Computed values

Formula  Symmetry  Theory  Remark  Result
In2Ti2O7  C2/m  r²SCAN with HSE06 band edges  only lower bounds  p-type doping limit above the VBM 2.13 eV; n-type doping limit (E_CBM − EF) 0.10 eV
TlRe3Se4Cl2  P-1  r²SCAN+rVV10 with HSE06 band edges  -  p-type doping limit above the VBM -0.19 eV; n-type doping limit (E_CBM − EF) 0.42 eV
PNF₂  Cmc2₁  r²SCAN+rVV10 with HSE06 band edges  only lower bounds  p-type doping limit above the VBM 0.97 eV; n-type doping limit (E_CBM − EF) 1.94 eV
sodalite-type Mg₄P₆N₁₂S  -  r²SCAN with HSE06 band edges  -  p-type doping limit above the VBM 1.10 eV; n-type doping limit (E_CBM − EF) 1.55 eV
Ca3HfZr2N6  C2/m  r²SCAN with HSE06 band edges  -  p-type doping limit above the VBM 0.54 eV; n-type doping limit (E_CBM − EF) -1.11 eV
CdCuAgSiSe₄  I4̄  r²SCAN with HSE06 band edges  only lower bounds  p-type doping limit above the VBM 0.39 eV; n-type doping limit (E_CBM − EF) 0.50 eV
MoHoB₄  Pbam  r²SCAN with HSE06 band edges  -  p-type doping limit above the VBM -1.40 eV; n-type doping limit (E_CBM − EF) -1.09 eV
barium arsenate  R3̄m  r²SCAN with HSE06 band edges  -  p-type doping limit above the VBM 1.38 eV; n-type doping limit (E_CBM − EF) 1.45 eV
RbGe₃As₃  Pnma  r²SCAN+rVV10 with HSE06 band edges  -  p-type doping limit above the VBM 0.25 eV; n-type doping limit (E_CBM − EF) 0.34 eV
Y₇LaO₁₂  C2/c  r²SCAN with HSE06 band edges  only lower bounds  p-type doping limit above the VBM 0.68 eV; n-type doping limit (E_CBM − EF) 0.27 eV
Ca₃Ge₄  P6₃/m  r²SCAN with HSE06 band edges  -  p-type doping limit above the VBM -0.25 eV; n-type doping limit (E_CBM − EF) -0.25 eV
MgSrBaSi₂O₇  P2₁  r²SCAN with HSE06 band edges  only lower bounds  p-type doping limit above the VBM 1.47 eV; n-type doping limit (E_CBM − EF) 0.51 eV
MgCaBaSbP  Cmc2₁  r²SCAN+rVV10 with HSE06 band edges  -  p-type doping limit above the VBM -0.02 eV; n-type doping limit (E_CBM − EF) -0.55 eV
IrSiS  P2₁/c  r²SCAN with HSE06 band edges  -  p-type doping limit above the VBM 0.22 eV; n-type doping limit (E_CBM − EF) -0.42 eV
h-boron nitride  -  r²SCAN+rVV10 with HSE06 band edges  The perfect crystal gains by a distortion that a defect or a carrier set off in another calculation, so it is probably unstable at 0 K, and these numbers are for the undistorted form  p-type doping limit above the VBM -1.18 eV
VNbCu₆Te₈  P4̄2m  r²SCAN+rVV10 with HSE06 band edges  only lower bounds  p-type doping limit above the VBM -0.18 eV; n-type doping limit (E_CBM − EF) 0.00 eV
ZrMgN₂  I4₁/amd  r²SCAN with HSE06 band edges  -  p-type doping limit above the VBM 1.23 eV; n-type doping limit (E_CBM − EF) -0.59 eV
Ba2ScSbO6  Fm-3m  r²SCAN with HSE06 band edges  -  p-type doping limit above the VBM 0.65 eV; n-type doping limit (E_CBM − EF) 1.60 eV
Sr₅Ge₂N₆  C2/c  r²SCAN with HSE06 band edges  -  p-type doping limit above the VBM 0.93 eV; n-type doping limit (E_CBM − EF) -0.41 eV
zinc-blende magnesium telluride  -  r²SCAN+rVV10 with HSE06 band edges  -  p-type doping limit above the VBM 0.27 eV; n-type doping limit (E_CBM − EF) -0.05 eV
Ga₄CdP₄S  R3m  r²SCAN with HSE06 band edges  -  p-type doping limit above the VBM 0.15 eV; n-type doping limit (E_CBM − EF) 0.44 eV
platinum(II) sulfide  P4₂/m  r²SCAN with HSE06 band edges  only lower bounds  p-type doping limit above the VBM -1.10 eV; n-type doping limit (E_CBM − EF) -0.50 eV
AlGa₂Sb₃  I4̄m2  r²SCAN+rVV10 with HSE06 band edges  -  p-type doping limit above the VBM -0.71 eV; n-type doping limit (E_CBM − EF) -0.01 eV
Sr2SmSbO6  P21/c  r²SCAN with HSE06 band edges  -  p-type doping limit above the VBM 1.23 eV; n-type doping limit (E_CBM − EF) 1.78 eV
Ga₂MgGeN₄  I4̄2m  r²SCAN with HSE06 band edges  -  p-type doping limit above the VBM 1.72 eV; n-type doping limit (E_CBM − EF) 0.77 eV
LuYO₄  Cm  r²SCAN with HSE06 band edges  only lower bounds  p-type doping limit above the VBM 0.05 eV; n-type doping limit (E_CBM − EF) 3.12 eV
thorium nitride fluoride  R3̄m  r²SCAN with HSE06 band edges  -  p-type doping limit above the VBM 0.84 eV; n-type doping limit (E_CBM − EF) 0.18 eV
Bi₂NdO₄I  P4/mmm  r²SCAN with HSE06 band edges  -  p-type doping limit above the VBM 0.45 eV; n-type doping limit (E_CBM − EF) -0.14 eV
Sn₂ZnBeAs₄  I4̄  r²SCAN with HSE06 band edges  -  p-type doping limit above the VBM -0.28 eV; n-type doping limit (E_CBM − EF) 0.04 eV
Al₂InP₃  Cc  r²SCAN with HSE06 band edges  -  p-type doping limit above the VBM -0.10 eV; n-type doping limit (E_CBM − EF) -0.49 eV
Ca₅Ge₃O₁₁  P1̄  r²SCAN with HSE06 band edges  only lower bounds  p-type doping limit above the VBM 1.26 eV; n-type doping limit (E_CBM − EF) 0.83 eV
orthorhombic GaScSr₂O₅  -  r²SCAN with HSE06 band edges  -  p-type doping limit above the VBM 0.59 eV; n-type doping limit (E_CBM − EF) 0.69 eV